Simulation summary

| Crystal | Symmetry | System | Method | Remark | Result | experimental value |
|---|---|---|---|---|---|---|
| Pt8Cu3AgGa4 | Immm | - | CHGNet 0.3.0 (machine-learned potential) | - | volume 14.7 Å³ per atom | - |
| strontium oxide | P63/mmc | +2% biaxial strain in the (11-20) plane | DFT (PBEsol) | - | strong-absorption edge at α = 10 × 10⁴ cm⁻¹ 3.639 eV; spectral reflectance at 589 nm 13.04 %; refractive index at a wavelength of 589 nm 2.130; k at 589 nm 0.000; refractive index at a wavelength of 193 nm 2.094; k at 193 nm 0.554 | unstrained SrO (rock-salt, Fm-3m): refractive index = 1.87 (at 589 nm) |
| Ti2MoGe6 | C222 | on the lattice of V2MoGe6 | DFT (PBEsol) | - | bulk modulus K 182 GPa | - |
| Ba6SiGeO2 | I-42m | +3% uniaxial strain along [110] | r2SCAN meta-GGA | - | a-axis length 7.652 Å; c-axis lattice parameter 10.71 Å; density ρ 5.069 g/cc; mean nearest-neighbour (NN) spacing 2.861 Å; min. Ge–1NN distance 3.427 Å; maximum first-shell Ge–neighbour separation r_max 3.826 Å | - |
| Fe5Co5PtNi | Imm2 | - | DFT (PBEsol) | - | magnetic moment 1.94 Bohr magnetons per atom | - |
| MnCo2Pt4Ni | P2/m | - | DFT (PBEsol) | - | volume 13.1 Å³ per atom | - |
| YAu2Sn | Fm-3m | - | r2SCAN meta-GGA | doubtful: it includes the strain energy of another functional's geometry | formation energy -0.71 eV per atom | - |
| ReSSe | Pm | - | r²SCAN+D3(BJ) | - | D(E) averaged from about 0.4 eV below to about 0.4 eV above EF 0.279 states/eV per atom | - |
| LiRuO3 | R-3 | - | r2SCAN meta-GGA | - | formation energy -1.41 eV per atom | - |
| InGaB2Sb4 | P1 | - | DFT (PBEsol) | - | volume 24.1 Å³ per atom | - |
| PbB2Se4 | I422 | - | DFT (PBEsol) | - | calculated band gap Eg 1.73 eV | - |
| Co5Te8 | C2/m | - | PET-OMat-S (machine-learned potential) | - | volume 21.2 Å³ per atom | - |
| GaBPAs | R3m | - | BEEF-vdW | - | formation energy -0.11 eV per atom | - |
| Lu6TeSSe | Cm | - | PET-OMat-S (machine-learned potential) | - | volume 25.2 Å³ per atom | - |
| BaIrSiO6 | P312 | +6.75% shear strain between [0001] and [11-20] | HSEsol | - | magnetic moment 0.33 Bohr magnetons per atom | - |
| NbMoTi2O8 | C222 | -3% biaxial strain in the (001) plane | DFT (PBEsol) | - | magnetic moment 0.20 Bohr magnetons per atom | - |
| Co6Al5Ga3 | Pm | Pm order with 50% unlike pairs | DFT (PBEsol) | - | D(E) averaged from about 0.4 eV below to about 0.4 eV above EF 0.705 states/eV per atom; energy measured from that of the Pm ordering with an unlike-pair fraction of 75% 1.359 meV per atom | - |
| Hf3S3Se2Te | P3m1 | - | r²SCAN+D3(BJ) | - | D(E) averaged from about 0.2 eV below to about 0.2 eV above EF 0.158 states/eV per atom | - |
| Sr4OSe3 | P4/mmm | - | r2SCAN meta-GGA | - | electron effective mass 0.45 m_e | - |
| WNiP | P-62m | - | DFT-LDA | - | calculated band gap Eg 0.00 eV | - |
| CuBSSe | Cc | -0.8% biaxial strain in the (100) plane | PET-OMAD-S (machine-learned potential) | - | volume 14.9 Å³ per atom | - |
| Be2Hf | P6/mmm | +2.25% uniaxial strain along [11-20] | MS0 | - | D(E) averaged from about 0.2 eV below to about 0.2 eV above EF 0.527 states/eV per atom; mean Fermi velocity ⟨vF⟩ 4.888 10⁵ m/s; strain energy Es 4.762 meV per atom; uniaxial stress σ (positive in tension) 5.175 GPa | - |
| VMo3S7Se | Cm | - | r²SCAN+D3(BJ) | - | mean V-site bond distance (CN = 6) 2.350 Å | - |
| Lu2NiO4 | Fmmm | - | HSE06 hybrid DFT | - | magnetic moment 0.00 Bohr magnetons per atom | - |
| CeZnIn | P63/mmc | - | HSEsol | doubtful: the run may have ended in a false, metastable or unconverged electronic or spin state | D(E) averaged from about 0.2 eV below to about 0.2 eV above EF 0.523 states/eV per atom; spin polarization near the Fermi level 28.94 %; largest on-site spin moment 1.088 Bohr magnetons | - |
| Pt2In | P63/mmc | +1% biaxial strain in the (0001) plane | MACE-MPA-0 (machine-learned potential) | - | volume 17.5 Å³ per atom | - |
| In2Al3N3P2 | R3m | - | r2SCAN meta-GGA | - | spectral reflectance at 589 nm 19.50 %; refractive index at a wavelength of 589 nm 2.577; k at 589 nm 0.099; refractive index at a wavelength of 193 nm 2.173; k at 193 nm 2.136 | - |
| AuIn3As2S2 | P-4m2 | - | BEEF-vdW | - | formation energy -0.25 eV per atom | - |
| FeCoSi | Pnma | at 10 GPa | PBEsol+DMFT | - | largest screened d-shell local moment in the paramagnetic phase 0.536 Bohr magnetons; largest unscreened (instantaneous) d-shell local moment 1.758 Bohr magnetons; quasiparticle mass renormalisation 1.584 | - |
| Na2Ga2GeSn | P-6m2 | - | DFT (PBEsol) | - | spectral reflectance at 589 nm 68.50 %; refractive index at a wavelength of 589 nm 2.818; k at 589 nm 4.605; refractive index at a wavelength of 193 nm 0.509; k at 193 nm 1.973 | - |
| AuScO2 | R-3m | - | TASK | - | electron effective mass 0.67 m_e | - |
| ZrRhPdCo | Pmmm | - | WC | - | magnetic moment 0.38 Bohr magnetons per atom | - |